First-principles data

| Crystal | Symmetry | Case | observed | Theory | Remark | Net magnetic moment [μB/atom] |
|---|---|---|---|---|---|---|
| Al₂Mo | #225 | - | - | DFT (PBE) | doubtful | 0.4 |
| Co₄Fe | #139 | under uniaxial strain of -2% in the [100] direction | unstrained Fe0.2Co0.8 (alloy): saturation moment per atom 1.95 μB | DFT (LDA) | - | 1.7 |
| Mn₃NPt | #166 | at 16 GPa | - | DFT (LDA) | - | 0.0 |
| PdNi | R-3m | - | - | DFT (PBEsol) | - | 0.5 |
| Al₁₆Co₃Lu₄ | #123 | - | - | DFT (PBE) | - | 0.0 |
| iron(II) chromate (FeCrO₄) | - | 2D form, in-plane uniaxial ε = +3%, ⊥ shortest lattice translation | - | hybrid DFT (HSE06) | - | 0.7 |
| MoCrSb4 | P2/m | -1.5% biaxial strain in the (001) plane | - | DFT (PBEsol) | - | 0.0 |
| rhombohedral neodymium oxyfluoride | - | -4.5% isotropic strain within the (0001) plane | - | DFT (PBEsol) | - | 1.0 |
| Hf₂O₈TiV | #8 | +2% isotropic strain within the (100) plane | - | PBE0 | - | 0.1 |
| EuGeRh | #198 | - | - | PBE+U | - | 2.4 |
| Cr2PI | Pmn21 | - | - | DFT (PBE) | - | 0.0 |
| rutile molybdenum dioxide | - | at 5 GPa | - | DFT (PBE) | - | 0.7 |
| Mn₄O₅Pt | #10 | - | - | DFT (r2SCAN) | - | 0.0 |
| Co₃Nb₄O₁₃ | #160 | - | - | DFT (r2SCAN) | - | 0.5 |
| Co₈TiW₃ | #115 | - | - | DFT (PBEsol) | doubtful | 0.2 |
| CrSSeZn | #8 | - | - | DFT (PBEsol) | not the ground state | 0.0 |